reaction NiCp(NO)* → Ni(NO)* + (Cp)* on Ni/Si-terminated NiSi(111) precovered with 1.9 (Cp) per nm², surface cell area 1.54 nm² by harmonic transition-state theory on optB88-vdW//rev-vdW-DF2 (remark: the same calculation in rev-vdW-DF2 missed its lab check on clean surfaces' barriers; the surface itself rearranges; only an estimate, as no saddle converged; may be too fast, as any rise to the separated fragments isn't counted) → log10 of the rate constant of the forward reaction in s⁻¹ at 200 °C -1.9, log10 of the rate constant of the forward reaction in s⁻¹ at 300 °C 0.6, log10 of the rate constant of the forward reaction in s⁻¹ at 400 °C 2.3, decadic logarithm of the reactive sticking coefficient at 300 °C in the absence of blocking by the layer 0.0
transition state of the gas-phase oxidative addition TaHCp2 + CH3OH → TaH2(CH3O)Cp2, on the singlet potential energy surface by ωB97X-D3(BJ) → O···H separation in the bond undergoing cleavage 1.29 Å, O-H Mayer bond order (breaking bond) 0.32, r_Ta–O (forming bond) 2.24 Å, Mayer bond order of the incipient Ta···O bond 0.49, r_Ta–H (forming bond) 1.82 Å, Mayer bond order of the incipient Ta···H bond 0.53